formula	symmetry	case	theory	remark	result
trigonal Fe2 Mn1	P-3m1, no. 164	(0001) slab, 6.0 Å slab	PW91	not the ground state	density of states within about 0.2 eV of the Fermi level 1.745 states/eV per atom; largest spin moment on one atom 0.000 μB
L12 PtNi3	Pm-3m, no. 221	(1 1 1) slab, 4.2 Å slab	LDA	-	density of states within about 0.2 eV of the Fermi level 1.833 states/eV per atom; spin polarisation near the Fermi level -77.48 %; largest spin moment on one atom 0.738 μB
trigonal Nb1 S1 Se1	P-3m1, no. 164	-	PBEsol	-	density of states within about 0.2 eV of the Fermi level 0.881 states/eV per atom
Co	Fm-3m	(111) surface, 12.0 Å film	PBEsol	-	density of states within about 0.2 eV of the Fermi level 0.909 states/eV per atom; spin polarisation near the Fermi level -67.31 %; largest spin moment on one atom 1.795 μB
α-WB	I41/amd, no. 141	-	PBE	-	density of states within about 0.2 eV of the Fermi level 0.309 states/eV per atom
orthorhombic CuSe2	-	(1 0 0) slab, 9.9 Å slab	PBE+D3(BJ)	-	density of states within about 0.2 eV of the Fermi level 0.586 states/eV per atom
orthorhombic Hf1 O4 W1	Cmmm, no. 65	(0 1 0) slab, 10.5 Å slab	r2SCAN	-	density of states within about 0.2 eV of the Fermi level 0.622 states/eV per atom
cubic Ag2 La1 Mg1	Fm-3m, no. 225	(1 1 0) slab, 10.1 Å slab	revPBE	-	density of states within about 0.2 eV of the Fermi level 0.789 states/eV per atom
monoclinic Si6 V1 W2	C2/m, no. 12	(0 1 0) slab, 9.0 Å slab	PBEsol	-	density of states within about 0.2 eV of the Fermi level 0.646 states/eV per atom
monoclinic Ge1 Ni1 Pt1 Si1	P21/m, no. 11	-	r2SCAN	-	density of states within about 0.2 eV of the Fermi level 0.343 states/eV per atom
tetragonal Ag1 Al2 Co1	P4/mmm, no. 123	-	PBE	-	density of states within about 0.2 eV of the Fermi level 0.310 states/eV per atom; spin polarisation near the Fermi level 11.99 %; largest spin moment on one atom 0.570 μB
ordered Ta0.8Nb0.2C	-	(100) surface slab, ~9 Å thick ({211} of the parent cubic lattice), outermost Ta replaced by W	optB86b-vdW	-	density of states within about 0.2 eV of the Fermi level 0.416 states/eV per atom
TiSb2	I4/mcm	-	LDA	-	density of states within about 0.2 eV of the Fermi level 0.318 states/eV per atom
tetragonal ordered Hf0.5Zr0.5N	I41/amd, no. 141	(1 0 1) slab, 8.1 Å slab	LDA	-	density of states within about 0.2 eV of the Fermi level 0.504 states/eV per atom
orthorhombic Al1 Cu1 Ta2	Pmmm, no. 47	(1 1 0) slab, 4.6 Å slab	PBE	-	density of states within about 0.2 eV of the Fermi level 1.234 states/eV per atom
Fe	-	(0001) surface slab, slab thickness of about 10 Å	PBEsol	doubtful	density of states within about 0.2 eV of the Fermi level 1.664 states/eV per atom
L12 Pd3Fe	Pm-3m	(111) surface, 11.0 Å film	r2SCAN	doubtful	density of states within about 0.2 eV of the Fermi level 0.705 states/eV per atom; spin polarisation near the Fermi level -48.73 %
cubic Cu1 Ni1	Pm-3m, no. 221	(1 1 0) slab, 4.0 Å slab	PBE	-	density of states within about 0.2 eV of the Fermi level 1.559 states/eV per atom; spin polarisation near the Fermi level -73.94 %; largest spin moment on one atom 0.483 μB
tetragonal As1 Ba1 Fe2 P1	I4mm, no. 107	-	r2SCAN	-	density of states within about 0.2 eV of the Fermi level 0.544 states/eV per atom
Rh3Te4	C2/m	(001) surface, 11.8 Å film	AM05	-	density of states within about 0.2 eV of the Fermi level 0.677 states/eV per atom
hexagonal ordered Ta0.5Nb0.5C	P-6m2, no. 187	(11-20) slab, 7.5 Å slab	r2SCAN	-	density of states within about 0.2 eV of the Fermi level 0.361 states/eV per atom
trigonal Se1 Te1 Zr1	P3m1, no. 156	2D slab, layer number N = 1	PBE+D3(BJ)	-	density of states within about 0.2 eV of the Fermi level 0.265 states/eV per atom
orthorhombic Mo3 Ta1 W2	Cmm2, no. 35	(0 1 0) slab, 6.7 Å slab	PBEsol	-	density of states within about 0.2 eV of the Fermi level 0.850 states/eV per atom
cubic Ag1 Se1	F-43m, no. 216	(1 1 0) slab, 6.2 Å slab	PBEsol	-	density of states within about 0.2 eV of the Fermi level 1.353 states/eV per atom
tetragonal Au1 In1 Sn2	P4/mmm, no. 123	(1 1 0) slab, 4.8 Å slab	r2SCAN	doubtful	density of states within about 0.2 eV of the Fermi level 0.477 states/eV per atom
MgPb	C2/m	(001) surface, 5.4 Å film	RPBE	-	density of states within about 0.2 eV of the Fermi level 0.580 states/eV per atom
Ni2Cu3	-	(001) film, about 12 Å thick ({110} on the underlying cubic axes)	PBEsol	doubtful	density of states within about 0.2 eV of the Fermi level 0.858 states/eV per atom
MnP-type NiSi	-	(0 0 1) slab, 5.6 Å slab	vdW-DF-C09	-	density of states within about 0.2 eV of the Fermi level 0.608 states/eV per atom
rhombohedral Co1 Cu1 Si4	R-3m, no. 166	(11-20) slab, 5.8 Å slab	PBEsol	-	density of states within about 0.2 eV of the Fermi level 0.517 states/eV per atom
Ta2NbSi6	C222	(001) surface, 19.8 Å film	PBEsol	-	density of states within about 0.2 eV of the Fermi level 0.584 states/eV per atom
tetragonal Cu1 O1	P42/mmc, no. 131	-	PW91	-	density of states within about 0.2 eV of the Fermi level 0.546 states/eV per atom; mean Fermi velocity 2.999 10⁵ m/s
FeB-type TiSi	-	(1 0 0) slab, 9.7 Å slab	PBE	-	density of states within about 0.2 eV of the Fermi level 0.562 states/eV per atom